Formula, Space group, Functional, Bulk modulus [GPa]
MgGeAs2, I-42d, PBEsol, 57